Simulation summary

Crystal, Space group, Theory, Result
CaLaO₆TaZn, "Cm, #8", r²SCAN, formation energy -3.08 eV per atom
FeV₅, "Cmmm, #65", GGA-PBEsol, bulk modulus 219 GPa